compound, system, functional, remark, result
Ru(CH2C(CH)CH2)(CO)3/Ru(0001), -, rev-vdW-DF2, a ligand is bound by another atom than usual, longest C–O bond in the adsorbed species 1.25 Å; intramolecular Ru–O bond length of the adsorbed species 2.29 Å
Ti(CH3CH(CH3)OH)(CH3CH(CH3)O)3(NH2) adsorbed on N/Ti-terminated TiN(100), -, rev-vdW-DF2, -, longest C–O bond in the adsorbed species 1.44 Å; intramolecular Ti–N bond length of the adsorbed species 2.16 Å
IrAl(110) slab with Al/Ir termination carrying adsorbed Al(acac)Cl2, acac: acetylacetonate, rev-vdW-DF2, "some starts fell apart, so it may be short-lived", longest C–O bond in the adsorbed species 1.49 Å; longest Al–Cl bond in the adsorbed species 2.16 Å
Co(acac) adsorbed on Al/Co-terminated CoAl(110), acac: acetylacetonate, rev-vdW-DF2, the program warned about an electronic state, longest C–O bond in the adsorbed species 1.39 Å; intramolecular Co–O bond length of the adsorbed species 1.88 Å
Co(acac)2 adsorbed on Si-terminated CoSi2(111), acac: acetylacetonate, rev-vdW-DF2, -, longest C–O bond in the adsorbed species 1.46 Å; intramolecular Co–C bond length of the adsorbed species 1.95 Å
MoCp(CO)2(NO) adsorbed on Mo(321) precovered with 1.8 (Cp) per nm², periodic surface cell of 1.67 square nanometres, rev-vdW-DF2, an adsorbed state may be short-lived, longest C–O bond in the adsorbed species 1.41 Å; intramolecular Mo–N bond length of the adsorbed species 2.07 Å; intramolecular N–O bond length of the adsorbed species 1.47 Å
Sc(acac)2 adsorbed on Sc/Si-terminated ScSi(010) (axes c < a < b), acac: acetylacetonate, rev-vdW-DF2, the program warned about an electronic state, longest C–O bond in the adsorbed species 1.43 Å; longest Sc–C bond in the adsorbed species 2.40 Å
Ni(acac)2 adsorbed on Si-terminated NiSi2(111), acac: acetylacetonate, rev-vdW-DF2, -, longest C–O bond in the adsorbed species 1.34 Å
Ru(CH3C(O)CC(CH3)O)(acac)2 adsorbed on Ru/Si-terminated CsCl-type RuSi(110), acac: acetylacetonate, rev-vdW-DF2, -, longest C–O bond in the adsorbed species 1.36 Å
Ti(CH3CH(CH3)O)3(CH3C(CH3)O) adsorbed on Si-terminated C54-TiSi2(111), -, rev-vdW-DF2, -, longest C–O bond in the adsorbed species 1.47 Å
Nb(CO)4 adspecies on the Si termination of NbSi2(10-12), -, rev-vdW-DF2, the surface itself rearranges, longest C–O bond in the adsorbed species 1.34 Å
Rh(CH3C(O)CHC(CH2)O) adsorbed on Si-terminated MnP-type RhSi(011) (axes b < a < c), -, rev-vdW-DF2, -, longest C–O bond in the adsorbed species 1.35 Å